Simulation summary

At the DFT-PBE level, Ga2BAs3 (space group P3m1) (+1% biaxial strain in the (0001) plane) shows a min. optical phonon freq. at Γ (imag. as negative) of 55.96 1/cm.
According to DFT-PBEsol, Bi1 O2 Y2 (space group I4/mmm) (ε$_{biax}$ = -0.75% in the (001) plane) has an elastic strain energy of 1.334 meV atom⁻¹ and a direction-averaged in-plane stress σ$_{ip}$ (positive for tension) of -1.476 GPa.
According to DFT (r2SCAN), hcp rhodium (space group P6$_{3}$/mmc) (uniaxial strain ∥ [0001]: +1%, transverse dimensions constant) (remark: doubtful) has an average electron speed at the Fermi level of 3.903 10⁵ m/s.
According to DFT-PBEsol, Ir1 Ru5 (space group P-6m2) (+1.6% [1-100] uniaxial strain) has an average transverse strain of -0.358 %.
At the WC level, Al2 Bi1 O6 Ti1 (space group R3) shows a total magnetic moment per atom of 0.10 Bohr magnetons per atom.
According to DFT (r2SCAN), GaAl3O6 (space group R3) (+2.4% biaxial strain in the (0001) plane, other dimensions held) has a hole effective mass (harmonic mean over directions) of 1.827 m_0.
According to GFN1-xTB (tight binding), N11 Si6 Y3 (space group P4bm) (remark: doubtful) has a hole effective mass (harmonic mean over directions) of 4.459 m_0.
According to DFT-PBEsol, Co1 La4 O8 Pd1 (space group C2/m) has a total magnetic moment per atom of 0.17 Bohr magnetons per atom.
At the PET-OMat-S+D3(BJ) (machine-learned potential) level, B2 Ga3 N1 P4 (space group R3m) shows an atomic volume of 14.8 Å3/atom.
According to CHGNet 0.3.0 (machine-learned potential), ordered In$_{0.5}$Ga$_{0.5}$P$_{0.5}$Sb$_{0.5}$ (space group Pmm2) (ε$_{biax}$ = -1% in the (001) plane) (remark: doubtful: it relaxed to a cell whose proportions differ from the given one's by over 8%) has an elastic strain energy of 0.583 meV atom⁻¹ and a direction-averaged in-plane stress σ$_{ip}$ (positive for tension) of -0.311 GPa.
At the MACE-MPA-0 (machine-learned potential) level, Au2 Eu1 Sn1 (space group Fm-3m) (ε$_{biax}$ = +1.2% in the (110) plane) shows an elastic strain energy of 1.298 meV atom⁻¹ and a direction-averaged in-plane stress σ$_{ip}$ (positive for tension) of 0.717 GPa.
According to DFT (r2SCAN), ordered Si$_{3.5}$Ge$_{0.5}$C$_{3}$ (space group Cm) (P = 4 GPa) has a lattice parameter along the a axis of 10.97 Å, a length of lattice vector b of 3.066 Å, a c-axis lattice parameter of 9.782 Å, a ρ$_{calc}$ of 3.471 g/cc, an average nearest-neighbor distance ⟨d$_{NN}$⟩ of 1.833 Å and a distance from silicon to the closest atom in its first coordination shell of 1.830 Å.